DFT results

Formula, Symmetry, System, Functional, Remark, Result
"Si3N4(0001) (β phase, NH2: 6.0 nm⁻², NH: 6.0 nm⁻²)", -, "Hf atom (bonded to 4 O, and to N of the surface) of intact adsorbed Hf(OiPr)4, surface concentration Γ = 0.67 nm⁻²", PBEsol ΔSCF on r²SCAN+rVV10 geometries, not checked against measurements; less sure for a transition metal in a compound, core-level Hf 4f7/2 binding-energy shift (relative to Hf bonded to 4 O in gaseous Hf(OiPr)4) -1.17 eV
wurtzite AlN alloyed with Sb at 33.3% of the cation sites, -, "unstressed, disorder represented by a single Al32Sb16N48 quasirandom cell", HSE, -, piezoelectrically stiffened longitudinal sound velocity along the c axis 7.41 km s⁻¹
"InGaZnO4 (amorphous, low density, 5.53 g/cm³)", -, "O atom (bonded to 1 In, 1 Ga and 1 Zn at 1.84 to 2.07 Å), defect-free quenched configuration #8", LAK on r²SCAN geometries, such values missed their lab check; a learned potential made the glass, ¹⁷O C_Q 4.81 MHz
"Ru(EtCp)2 adsorbed on 4H-SiC(0001), with one OH on each top Si atom", -, molecularly adsorbed at 1.02 per nm², r²SCAN+rVV10, not checked against measurements; an idealized termination, "adsorption energy, negative when adsorption is favourable -0.79 eV"
dissociative electron attachment to gas-phase IrF5 yielding F⁻ and IrF4, -, -, CCSD(T)//ωB97X-D3(BJ), "not checked against measurements; includes a large, rough spin-orbit shift", thermodynamic threshold energy at 0 K -1.49 eV
Ru(0001)-(2×2) with 0.25 ML of O in hcp sites, -, "intact adsorbed Pt(MeCp)Me3, surface concentration Γ = 0.99 nm⁻²", r²SCAN on r²SCAN+rVV10 geometries, "partly dissociated, with a bond stretched by over 18%", work function of the adsorbate-covered surface 4.06 eV
"B-transfer step from adsorbed BNB to the Mo(321) surface, BNB* → BN* + B*", -, -, RPBE//rev-vdW-DF2, not checked against measurements, ΔE of reaction with adsorbates at infinite separation -0.67 eV
bare Ir(111) versus amorphous SiO2 with 4.1 OH per nm², -, "initial uptake of HfCl4 with no inhibitor, precursor at 10 Pa", transition-state theory on rev-vdW-DF2//r²SCAN+rVV10 (no better than guessing on published processes), "this method missed its lab check on sticking probabilities; first steps on ideal surfaces, not a film's selectivity; one patch of a glass that a learned potential made; the slab has a lower form; this approach missed its lab check on selectivity; uptake on Ir(111) may be too high", decadic logarithm of the uptake rate ratio r(Ir(111))/r(SiO2) at 150 °C 0.1
GaN, P6_3mc, "Y substituting for Ga at the I2 intrinsic stacking fault on (0001), net charge 0 e", HSE06 on r²SCAN geometries, not checked against measurements, "segregation energy at the site closest to the fault plane (negative = bound) 0.148 eV; minimum segregation energy among sites near the fault, negative if attractive 0.013 eV"
"La/Ta co-substituted Pca2₁ Hf0.5Zr0.5O2 (La on 3.12% of cation sites, Ta on 3.12% of cation sites)", -, "at zero stress, single quasirandom Hf15Zr15LaTaO64 supercell without domain walls, tensor axes: 1 long axis, 3 along P (P = 0 in fluorite)", r²SCAN, not checked against measurements, stiffness tensor element c11 340 GPa; stiffness tensor element c22 393 GPa; stiffness tensor element c33 379 GPa; stiffness tensor element c23 129 GPa; stiffness tensor element c13 99 GPa; stiffness tensor element c12 133 GPa
NiAl, Pm-3m, interstitial Al, r²SCAN + transition-state theory with r²SCAN vibrations, this method missed its lab check on diffusion in compounds; its lowest form is Al on Ni's site plus Ni interstitial; a lower path may exist, "lg D of the migrating defect, D in cm² s⁻¹, 300 °C -5.3"
GaAs, F-43m, "Sb on Ga's site at the antiphase boundary on (110), after sliding sideways from the ideal structure, charge 0, relative to its site in the bulk", r²SCAN (VASP), not checked against measurements; the reference site may not be converged, "segregation energy at a site with 1 gallium and 3 arsenic neighbours, 0.9 Å from the fault centre -0.495 eV; site energy at 3.0 Å from the fault center with 4 As neighbors -0.301 eV; site energy at 5.0 Å from the fault center with 4 As neighbors -0.010 eV; site energy at 7.0 Å from the fault center with 4 As neighbors -0.173 eV"
CH4 adsorbed on Si-terminated t-MoSi2(112), -, -, rev-vdW-DF2, -, "adsorption-induced change in zero-point energy 0.02 eV; q_ads (Bader) -0.02 e; adsorbate-induced work function change, one adsorbate per 1.24 nm² -0.02 eV; highest harmonic wavenumber of the adsorbate 3054 cm-1"
uncovered (111) face of iridium, -, "S atom (bonded to H and C, and to Ir of the surface) of intact adsorbed EtSH, surface concentration Γ = 0.98 nm⁻²", PBEsol ΔSCF on r²SCAN+rVV10 geometries, "its lab check passed, but had no case like this", S 2p3/2 core-electron binding energy (CEBE) from E_F on a scale anchored to one measured line 163.53 eV
polar dissociation of an isolated GaCl(OH)2 molecule to Ga(OH)2⁺ and Cl⁻ by electron impact, -, -, B2GP-PLYP-D3(BJ)//ωB97X-D3(BJ), not checked against measurements, thermodynamic threshold energy at 0 K 8.49 eV
In single atom + V_S(top) in free-standing 1T-SnS2 monolayer, -, -, RPBE on r²SCAN+rVV10 geometries, the same calculation in r2SCAN+rVV10 missed its lab check, "adsorption energy at the most stable site, relative to the isolated atom (positive = bound) 1.96 eV; energy at the penetration transition state, referenced to the free atom 0.23 eV; energy change from an adatom on the pristine sheet to the most stable site -0.17 eV; energy difference between the penetration transition state and an adatom on the pristine sheet, positive if the transition state is higher 2.03 eV"
amorphous TiO2 surface with an OH density of 4.1 nm⁻², -, "tricarbonyl(cycloheptatriene)molybdenum adsorbed, in-plane cell area 1.46 nm²", HSE06-D3(BJ)//r²SCAN+rVV10, not checked against measurements; one patch of a glass that a learned potential made, "molecular E_ads, negative for exothermic adsorption -1.25 eV"
cubic BN, -, "O_i, neutral charge state", HSE, "from a small supercell, whose images affect the defect strongly", smallest eigenvalue of the on-site force-constant matrix of O 14.1 eV/Å²; on-site IFC of O (intermediate axis) 45.6 eV/Å²; on-site force constant of O along the stiffest direction 81.2 eV/Å²
Al(CH3CH(CH2)CH3)3Cl adsorbed on Al/Co-terminated CoAl(110), -, -, rev-vdW-DF2, -, "q_ads (Bader) -0.64 e; adsorbate-induced work function change, one adsorbate per 1.6 nm² -0.16 eV; highest harmonic wavenumber of the adsorbate 3004 cm-1"
the gas-phase dissociative ionization e⁻ + Mn(CO)3 → Mn(CO)2⁺ + CO + 2 e⁻, -, -, B2GP-PLYP-D3(BJ)//ωB97X-D3(BJ), not checked against measurements; spin-contaminated, thermodynamic threshold energy at 0 K 7.21 eV
gas-phase dissociation Hhfac⁺ → CF3C(O)CHC(CF2)OH + F⁺, -, parent molecule: hexafluoroacetylacetone (enol), ωB97M-V//ωB97X-D3(BJ), not checked against measurements, energy of dissociation at 0 K 12.06 eV
boron–magnesium neutral-atom pair in isolation, -, "head-on impact, CM-frame energies, lowest electronic state obtained", scalar-relativistic r²SCAN, not checked against measurements, minimum approach distance at an energy of 1000 eV 0.2473 Å; minimum approach distance at an energy of 3000 eV 0.133 Å
amorphous Ga-Zn oxide (Ga:Zn = 5:1), -, "Ga atom (neighbours O at 1.85, 1.87, 1.88 and 1.89 Å; nearest metal Ga at 2.89 Å; 3.44 Å from the defect) at an O vacancy (charge +1; the missing O was bonded to 3 Ga; nearest metals Ga at 1.8 Å, Ga at 1.9 Å, Ga at 2.5 Å, Zn at 3.1 Å and Ga at 3.4 Å)", r²SCAN, not checked against measurements; a learned potential made the glass; this method's Ga and In couplings were 30 to 70% too small in two measured radicals; the isotropic part lacks core polarization; this form is never the stable one in HSE06, isotropic average Tr(A)/3 of the ⁶⁹Ga hyperfine tensor 101 MHz; ⁶⁹Ga principal hyperfine coupling (smallest in magnitude) 98.0 MHz; intermediate-magnitude principal value of the ⁶⁹Ga hyperfine tensor 100 MHz; ⁶⁹Ga hyperfine tensor eigenvalue of greatest magnitude 106 MHz
Pb segregated at the Σ9 (221)[1-10] symmetric tilt grain boundary in fcc Cu, -, one impurity atom per 0.77 nm², RPBE, the same calculation in r2SCAN missed its lab check, min E_seg vs. substitutional solute in bulk Cu (E_seg < 0: segregation favored) -0.48 eV
gas-phase dissociative electron attachment e⁻ + Zr(NH2)2(NMe2) → Zr(NH2)2 + NMe2⁻, -, -, r²SCAN-D4//ωB97X-D3(BJ), not checked against measurements; a ground state's spin is unsure, thermodynamic threshold energy at 0 K 3.49 eV
gaseous GaHF2, -, name: difluorohydridogallium, binary-encounter-Bethe (BEB) theory on Hartree-Fock orbitals with an ωB97M-V threshold, not checked against measurements, total electron impact ionisation cross-section at 200 eV 4.51 Å²; total electron impact ionisation cross-section at 500 eV 3.12 Å²; total electron impact ionisation cross-section at 1000 eV 2.05 Å²
amorphous Al2O3 film surface carrying 7.2 fluorine atoms per nm², -, "ligand transfer F* + BCl3 → Cl* + BFCl2, which hands Cl to a top Al atom (originally bonded to 2 O and 2 F), 1.11 nm² slab cell", transition-state theory on HSE06-D3(BJ)//r²SCAN+rVV10, "r2SCAN+rVV10 missed its lab check on barriers; a barrierless path may exist; a lower path may exist; one patch of a glass that a learned potential made; the surface is metastable, as it has a lower form", "log10 of the rate in s⁻¹ at which a free site reacts over the barrier with the gas at 1 Torr, 150 °C 4.3; log10 of the rate in s⁻¹ at which a free site reacts over the barrier with the gas at 1 Torr, 250 °C 3.8; log10 of the rate in s⁻¹ at which a free site reacts over the barrier with the gas at 1 Torr, 350 °C 3.4; log10 of the rate constant (s⁻¹) from the adsorbed state at 150 °C 9.3; log10 of the rate constant (s⁻¹) from the adsorbed state at 250 °C 9.8; log10 of the rate constant (s⁻¹) from the adsorbed state at 350 °C 10.2"
C, Fd-3m, "Zn on C's site, in its lowest form at each charge", r²SCAN, the spin is unsure, "V_rel (q = 0) 10.1 Å^3; biaxial strain coefficient of the defect formation energy ((001) plane, tensile positive), lowest value over all orientations, charge state 0 -557 meV/%; maximum dE_f/dε over defect orientations for biaxial tensile strain in the (001) plane, charge state 0 -480 meV/%; dE_f/dε for uniaxial stress ∥ [110] (ε > 0 in tension, q = 0, min. over orientations) -335 meV/%; strain derivative of the defect formation energy for uniaxial stress along [110] (tensile strain positive), charge state 0, maximum over defect orientations -215 meV/%"
"bare NiSi(010), in the setting Pnma, whose b is the shortest axis", -, "surface Ni atom (bonded to 4 Si, and to C of the adsorbate; 0.2 Å above the adsorbate-free surface's top heavy atom) beside reacted Cr(CO)6 (split into C5CrO5 (on Ni and Si) and CO (on Ni)), coverage 0.89 per nm²", RPBE ΔSCF on r²SCAN+rVV10 geometries, "its lab check passed, but had no case like this; the thin slab distorts; the surface is metastable, as it has a lower form; its calibration, in a metal, may not carry over; other products may be lower", Ni 2p3/2 core-electron binding energy (CEBE) from E_F on a scale anchored to one measured line 853.69 eV
aqueous deprotonation with ligand loss [CdF(H2O)5]⁺ → [CdF(OH)(H2O)3] + H2O + H⁺, -, -, ωB97M-V/C-PCM//B3LYP-D4 with no outer waters and a literature proton hydration energy, the same calculation in ωB97M-V/SMD missed its lab check; a structure keeps a stray imaginary mode, pKa value at 25 °C 9.8
vitreous Si2N2O, -, "reaction Si-N + NH3 → Si-NH2 + H-N of one molecule with one Si-N bond, attack on the Si of an SiN4 unit at one 1.79 Å bond chosen for a low saddle point, leaving N shared by 3 Si at 93° and 156° to that bond", r²SCAN+rVV10, "barely checked against measurements; a learned potential made the glass; probably about 0.2 eV too low, to judge by coupled cluster on molecules", TS energy (relative to the isolated molecule and bare glass) 0.04 eV; E_TS − E(lowest state of the molecule beside the bond) 0.45 eV
In-Zn-O in the amorphous phase (In:Zn at. ratio 1:3), -, "O atom (bonded to 2 In and 2 Zn; 2.90 Å from the defect) at an O vacancy (charge 0; the missing O was bonded to 1 In and 3 Zn; nearest metals Zn at 1.7 Å, Zn at 1.8 Å, In at 2.0 Å, Zn at 2.4 Å and In at 3.3 Å)", r²SCAN, such values missed their lab check; a learned potential made the glass, ¹⁷O C_Q 2.57 MHz; EFG asymmetry parameter η 0.55